Task: estimate the B2GP-PLYP-D3(BJ)//ωB97X-D3(BJ) result for the gas-phase dissociative ionization e⁻ + BCl2(dmae) → BCl2 + dmae⁺ (rearranged) + 2 e⁻ (dmae: 2-dimethylaminoethoxo) (remark: not checked against measurements).
Answer: thermochemical threshold energy at 0 K 11.13 eV

Q: What does B2GP-PLYP-D3(BJ)//ωB97X-D3(BJ) give for the gas-phase ion-pair formation e⁻ + MnO2Cl → MnO2⁺ + Cl⁻ + e⁻ (remark: not checked against measurements; the double hybrid and the other functionals disagree; a ground state's spin is unsure; spin-contaminated; an electronic state is unsure)?
A: The thermochemical threshold energy at 0 K is 11.88 eV.

Task: estimate the r2SCAN-D4//ωB97X-D3(BJ) result for the gas-phase DEA channel Pd(O2CH) + e⁻ → Pd⁻ + O2CH (remark: not checked against measurements).
Answer: thermochemical threshold energy at 0 K 2.35 eV

Task: estimate the PBE0-D3(BJ)//ωB97X-D3(BJ) result for the gas-phase dissociative electron attachment e⁻ + SiH2(CO) → SiH(CO) + H⁻ (remark: not checked against measurements).
Answer: thermochemical threshold energy at 0 K 2.25 eV

Task: estimate the ωB97M-V//ωB97X-D3(BJ) result for electron-impact ion-pair formation from gas-phase ScCl3(AsH3) producing ScCl3⁻ and AsH3⁺ (remark: not checked against measurements).
Answer: thermochemical threshold energy at 0 K 8.56 eV

Task: estimate the CCSD(T)//ωB97X-D3(BJ) result for the gas-phase EI fragmentation NiHI + e⁻ → [NiI]⁺ + H + 2e⁻ (remark: not checked against measurements; a ground state's spin is unsure).
Answer: thermochemical threshold energy at 0 K 10.81 eV

Q: What does PBE0-D3(BJ)//ωB97X-D3(BJ) give for the gas-phase dissociative ionization e⁻ + SnMe(NH2) → SnMe + NH2⁺ + 2 e⁻ (remark: not checked against measurements)?
A: The thermochemical threshold energy at 0 K is 14.24 eV.

Task: estimate the r2SCAN-D4//ωB97X-D3(BJ) result for the formation of the CFClI⁺/Br⁻ ion pair in electron collisions with free CFClBrI molecules (remark: not checked against measurements).
Answer: thermochemical threshold energy at 0 K 6.94 eV